Compound	Symmetry	System	Theory	Remark	Result
monoclinic Cr$_{3}$Te$_{2}$Se$_{2}$	C2/m, no. 12	spin-unpolarized	DFT-HSE06	doubtful: it includes the strain energy of another functional's geometry	energy difference ΔE relative to the ferromagnetically initialised solution 2188 meV per Cr atom
cubic TiFeCoIn	F$\bar{4}$3m, no. 216	in the unit cell of TiFeCoAl	DFT-PBEsol	-	calculated VBM–CBM gap 0.00 eV
Sc2TaNbO8	Pnc2	+2.4% biaxial strain in the (001) plane	DFT-r2SCAN	-	calculated smallest valence-to-conduction band gap at the same k-point 3.322 eV
orthorhombic Sn$_{2}$Si$_{4}$C$_{3}$Ge$_{3}$	Pmm2, no. 25	-	DFT-PBEsol	-	enthalpy of formation 0.36 eV atom⁻¹
triclinic C$_{3}$H$_{7}$NO$_{2}$	P$\bar{1}$, no. 2	under 1 GPa	r²SCAN+D3(BJ)	doubtful: two programs disagree under rVV10	average electron effective mass 2.58 m0
monoclinic Ba$_{4}$PbSeI$_{2}$	P2/m, no. 10	-	DFT-r2SCAN	-	calculated VBM–CBM gap 0.00 eV
monoclinic Al$_{2}$SeSCl$_{2}$	Pm, no. 6	uniaxial strain ε = +2.4% along [010]	DFT (LDA)	-	average electron effective mass 0.39 m0
orthorhombic VRuCoNi	Pmmm, no. 47	in the unit cell of VRuCoPt	PBEsol+SOC	-	net spin moment 0.32 μB per atom